Simulation summary

amorphous 10:1:1 indium-gallium-zinc oxide, O atom (of a hydroxyl; neighbours In at 2.07 Å (which has 6 O), In at 2.26 Å (6 O); H at 0.984 Å; 0.98 Å from the defect) at interstitial H (charge +1; as a hydroxyl; nearest metals Ga at 2.4 Å, In at 2.6 Å, In at 2.9 Å, In at 3.1 Å and In at 3.3 Å), 1 eV broadening, energies calibrated against the measured ZnO peak | LAK with a full core hole on r2SCAN geometries (remark: not checked against measurements; a learned potential made the glass; includes a lasting rearrangement of the glass) | O K-edge XANES peak height (absolute cross section, peak 1 of 2): 1.10 Mb | O K-edge XAS intensity at the top of peak 2 of 2 (as a cross section): 0.93 Mb
amorphous 1:3:2 indium-gallium-zinc oxide, O atom (neighbours Zn at 1.95 Å (which has 4 O), Zn at 2.04 Å (4 O), In at 2.10 Å (5 O), In at 2.14 Å (6 O)), sample 2, generated by quenching, no defect introduced, smeared by 1 eV, energy axis anchored to the peak position measured for ZnO | r2SCAN with a full core hole (remark: not checked against measurements; a learned potential made the glass) | O K-edge XANES peak height (absolute cross section, peak 1 of 4): 0.96 Mb | O K-edge XAS intensity at the top of peak 2 of 4 (as a cross section): 0.89 Mb | absolute height of the 3rd of 4 oxygen K-edge absorption peaks: 0.71 Mb | cross section at the 4th of 4 maxima in the O K-edge XANES: 0.39 Mb
amorphous InGaZnO4 (cooled at 270 K/ps), O atom (neighbours Zn at 1.98 Å (which has 4 O), Zn at 1.99 Å (5 O), In at 2.04 Å (4 O), Zn at 2.18 Å (4 O); 3.21 Å from the defect) at an O vacancy (charge +2; the missing O was bonded to 2 In and 1 Ga; nearest metals Ga at 1.9 Å, In at 2.4 Å, In at 2.6 Å, Ga at 3.5 Å and Ga at 3.5 Å), 1 eV broadening, energy scale calibrated to ZnO's measured peak | r2SCAN with half a core hole (remark: not checked against measurements; a learned potential made the glass) | O K-edge XANES peak height (absolute cross section, peak 1 of 4): 1.04 Mb | O K-edge XAS intensity at the top of peak 2 of 4 (as a cross section): 0.88 Mb | absolute height of the 3rd of 4 oxygen K-edge absorption peaks: 0.69 Mb | cross section at the 4th of 4 maxima in the O K-edge XANES: 0.50 Mb
amorphous 5:1:3 indium-gallium-zinc oxide, O atom (neighbours Ga at 1.95 Å (which has 4 O), In at 2.10 Å (6 O), In at 2.12 Å (6 O); 3.27 Å from the defect) at an O vacancy (charge 0; the missing O was bonded to 1 Ga and 2 Zn; nearest metals Ga at 1.6 Å, Zn at 1.7 Å, Zn at 1.7 Å, Zn at 3.0 Å and Zn at 3.2 Å), 1 eV broadening, energies calibrated against the measured ZnO peak | LAK with a full core hole on r2SCAN geometries (remark: not checked against measurements; a learned potential made the glass) | O K-edge XANES peak height (absolute cross section, peak 1 of 3): 0.94 Mb | O K-edge XAS intensity at the top of peak 2 of 3 (as a cross section): 0.87 Mb | absolute height of the 3rd of 3 oxygen K-edge absorption peaks: 0.47 Mb
amorphous In2O3, O atom (of a hydroxyl; neighbours In at 2.23 Å (which has 6 O), In at 2.28 Å (6 O), In at 2.38 Å (6 O), In at 2.58 Å (6 O); H at 0.970 Å; 0.97 Å from the defect) at interstitial H (charge +1; as a hydroxyl; nearest metals In at 2.5 Å, In at 2.5 Å, In at 2.6 Å, In at 2.7 Å and In at 2.8 Å), 1 eV broadening, energy scale calibrated to ZnO's measured peak | LAK with a full core hole on r2SCAN geometries (remark: not checked against measurements; a learned potential made the glass) | O K-edge XANES peak height (absolute cross section, peak 1 of 2): 1.15 Mb | O K-edge XAS intensity at the top of peak 2 of 2 (as a cross section): 1.11 Mb
In-Ga-O in the amorphous phase (In:Ga at. ratio 1:1), O atom (neighbours Ga at 1.92 Å (which has 4 O), Ga at 2.09 Å (5 O), In at 2.25 Å (6 O), In at 2.28 Å (6 O)), sample 1, generated by quenching, no defect introduced, smeared by 1 eV, energy axis anchored to the peak position measured for ZnO | LAK with a full core hole on r2SCAN geometries (remark: not checked against measurements; a learned potential made the glass) | O K-edge XANES peak height (absolute cross section, peak 1 of 3): 1.23 Mb | O K-edge XAS intensity at the top of peak 2 of 3 (as a cross section): 0.93 Mb | absolute height of the 3rd of 3 oxygen K-edge absorption peaks: 0.96 Mb
amorphous 4:1:1 indium-gallium-zinc oxide, O atom (neighbours Ga at 1.94 Å (which has 6 O), In at 2.16 Å (6 O), In at 2.26 Å (6 O), In at 2.55 Å (6 O)), sample 4, generated by quenching, no defect introduced, smeared by 1 eV, energy axis anchored to the peak position measured for ZnO | r2SCAN with a full core hole (remark: not checked against measurements; a learned potential made the glass) | O K-edge XANES peak height (absolute cross section, peak 1 of 2): 0.92 Mb | O K-edge XAS intensity at the top of peak 2 of 2 (as a cross section): 0.79 Mb
amorphous 3:1:2 indium-gallium-zinc oxide, O atom (neighbours Zn at 1.97 Å (which has 4 O), In at 2.10 Å (6 O), In at 2.16 Å (5 O), In at 2.31 Å (5 O)), sample 1, generated by quenching, no defect introduced, smeared by 1 eV, energy axis anchored to the peak position measured for ZnO | r2SCAN with half a core hole (remark: not checked against measurements; a learned potential made the glass) | O K-edge XANES peak height (absolute cross section, peak 1 of 2): 1.14 Mb | O K-edge XAS intensity at the top of peak 2 of 2 (as a cross section): 0.99 Mb
In-Zn-O in the amorphous phase (In:Zn at. ratio 1:1), O atom (neighbours Zn at 1.91 Å (which has 4 O), Zn at 1.93 Å (3 O), In at 2.19 Å (5 O), In at 2.41 Å (6 O); 3.43 Å from the defect) at an O vacancy (charge +2; the missing O was bonded to 2 In and 1 Zn; nearest metals In at 2.0 Å, In at 2.1 Å, Zn at 2.8 Å, Zn at 3.3 Å and Zn at 3.5 Å), 1 eV broadening, energies calibrated against the measured ZnO peak | r2SCAN with half a core hole (remark: not checked against measurements; a learned potential made the glass) | O K-edge XANES peak height (absolute cross section, peak 1 of 3): 1.20 Mb | O K-edge XAS intensity at the top of peak 2 of 3 (as a cross section): 0.77 Mb | absolute height of the 3rd of 3 oxygen K-edge absorption peaks: 0.81 Mb
amorphous 1:1:2 indium-gallium-zinc oxide, O atom (neighbours Zn at 1.90 Å (which has 4 O), In at 2.10 Å (6 O), In at 2.21 Å (6 O)), sample 1, generated by quenching, no defect introduced, smeared by 1 eV, energy axis anchored to the peak position measured for ZnO | LAK with a full core hole on r2SCAN geometries (remark: not checked against measurements; a learned potential made the glass) | O K-edge XANES peak height (absolute cross section, peak 1 of 2): 0.92 Mb | O K-edge XAS intensity at the top of peak 2 of 2 (as a cross section): 0.71 Mb
amorphous 1:3:6 indium-gallium-zinc oxide, O atom (neighbours Zn at 1.97 Å (which has 4 O), Zn at 2.01 Å (5 O), Zn at 2.05 Å (5 O), In at 2.10 Å (6 O)), sample 1, generated by quenching, no defect introduced, smeared by 1 eV, energy axis anchored to the peak position measured for ZnO | r2SCAN with a full core hole (remark: not checked against measurements; a learned potential made the glass) | O K-edge XANES peak height (absolute cross section, peak 1 of 3): 1.02 Mb | O K-edge XAS intensity at the top of peak 2 of 3 (as a cross section): 0.75 Mb | absolute height of the 3rd of 3 oxygen K-edge absorption peaks: 0.44 Mb
amorphous 4:2:3 indium-gallium-zinc oxide, O atom (neighbours Zn at 2.00 Å (which has 5 O), In at 2.10 Å (4 O), In at 2.30 Å (5 O), In at 2.31 Å (5 O); 2.6 Å from the defect) at an O vacancy (charge 0; the missing O was bonded to 1 In, 1 Ga and 1 Zn; nearest metals Ga at 1.6 Å, Zn at 1.7 Å, In at 2.3 Å, In at 3.0 Å and Zn at 3.1 Å), 1 eV broadening, energies calibrated against the measured ZnO peak | r2SCAN with a full core hole (remark: not checked against measurements; a learned potential made the glass) | O K-edge XANES peak height (absolute cross section, peak 1 of 3): 1.19 Mb | O K-edge XAS intensity at the top of peak 2 of 3 (as a cross section): 0.70 Mb | absolute height of the 3rd of 3 oxygen K-edge absorption peaks: 0.45 Mb
amorphous Ga2O3, O atom (neighbours Ga at 1.84 Å (which has 4 O), Ga at 1.95 Å (5 O), Ga at 1.99 Å (6 O)), defect-free, quenched sample 1, 1 eV broadening, energy scale calibrated to ZnO's measured peak | LAK with a full core hole on r2SCAN geometries (remark: not checked against measurements; a learned potential made the glass) | O K-edge XANES peak height (absolute cross section, peak 1 of 2): 1.07 Mb | O K-edge XAS intensity at the top of peak 2 of 2 (as a cross section): 0.99 Mb
amorphous 5:1:6 indium-gallium-zinc oxide, O atom (neighbours Zn at 1.97 Å (which has 5 O), In at 2.04 Å (6 O), In at 2.15 Å (5 O), Zn at 2.41 Å (5 O)), sample 4, generated by quenching, no defect introduced, smeared by 1 eV, energy axis anchored to the peak position measured for ZnO | r2SCAN with half a core hole (remark: not checked against measurements; a learned potential made the glass) | O K-edge XANES peak height (absolute cross section, peak 1 of 4): 0.86 Mb | O K-edge XAS intensity at the top of peak 2 of 4 (as a cross section): 0.86 Mb | absolute height of the 3rd of 4 oxygen K-edge absorption peaks: 0.90 Mb | cross section at the 4th of 4 maxima in the O K-edge XANES: 0.53 Mb
amorphous 2:1:2 indium-gallium-zinc oxide, O atom (of a hydroxyl; neighbours Zn at 2.09 Å (which has 4 O), In at 2.19 Å (6 O), In at 2.20 Å (6 O); H at 0.998 Å; 1.0 Å from the defect) at interstitial H (charge +1; as a hydroxyl; nearest metals In at 2.6 Å, Zn at 2.7 Å, In at 2.7 Å, In at 2.7 Å and In at 2.8 Å), 1 eV broadening, energies calibrated against the measured ZnO peak | LAK with a full core hole on r2SCAN geometries (remark: not checked against measurements; a learned potential made the glass) | O K-edge XANES peak height (absolute cross section, peak 1 of 2): 0.65 Mb | O K-edge XAS intensity at the top of peak 2 of 2 (as a cross section): 1.52 Mb
amorphous 2:2:1 indium-gallium-zinc oxide, O atom (of a hydroxyl; neighbours Zn at 1.99 Å (which has 4 O), In at 2.17 Å (5 O), In at 2.59 Å (6 O); H at 1.010 Å; 1.01 Å from the defect) at interstitial H (charge +1; as a hydroxyl; nearest metals Zn at 2.4 Å, In at 2.6 Å, In at 2.7 Å, Zn at 2.8 Å and Ga at 2.9 Å), 1 eV broadening, energies calibrated against the measured ZnO peak | r2SCAN with half a core hole (remark: not checked against measurements; a learned potential made the glass) | O K-edge XANES peak height (absolute cross section, peak 1 of 2): 0.75 Mb | O K-edge XAS intensity at the top of peak 2 of 2 (as a cross section): 1.29 Mb